First-principles data

LDA predicts that ordered MgGe0.5Si0.5N2 in P21, No. 4 has a volume of 11.1 Å³/atom.
PET-MAD-S 1.6+D3(BJ) (machine-learned potential) predicts that the (010) surface of Ag2GeS3 in Cmc21 (10.6 Å film) has a surface energy of 0.43 J/m2.